First-principles data

Calculations on tetragonal LuBiAl2O6 in P4/mmm with DFT-r2SCAN yield an effective mass of electrons of 0.42 m_e.
Calculations on orthorhombic NbRu3O8 in Cmmm (at 6 GPa) with DFT-PBE yield a lattice parameter a of 6.630 Å, a b-axis lattice constant of 6.730 Å, a c-axis length of 5.748 Å, a mass density of 6.786 g cm⁻³, a ⟨dNN⟩ of 1.953 Å and a minimum first-shell distance around Ru of 1.873 Å.